Simulation summary

r²SCAN predicts that Rh as a dilute alloying solute in D022 titanium trialuminide [I4/mmm] (remark: it replaces Ti; with a chemical potential of -1.72 eV for the replaced atom) has a heat of solution with respect to the pure elemental solute of -1.89 eV.